According to LDA, a neutral Mo-site vacancy (v_{Mo}) in Mo₄VGe₃ in C2/c, no. 15 (vs. pure elements, 32 atoms/cell) (remark: doubtful: it includes the strain energy of another functional's geometry) has an E_form of 1.52 eV.